{"compound": "Rb3Pb2US6", "space_group": "No. 12", "method": "r2SCAN+rVV10", "magnetic moment [μ_B/atom]": 0.08}